Calculated properties

Compound	Case	Method	Remark	Reaction energy Er for occupying the vacant O site from ½F2 (charge state going from 0 to +1, electron chemical potential at the CBM, negative if downhill) [eV]	Reaction energy Er for occupying the vacant O site from ½F2 (charge state going from +2 to +1, electron chemical potential at the CBM, negative if downhill) [eV]
F-for-O substitution in amorphous Ga-Zn oxide with 1 Ga to every 2 Zn	site average (3 sites), 4 Zn around the replaced O	HSE06 hybrid DFT	a learned potential made the glass; not checked against measurements	-4.29	-5.01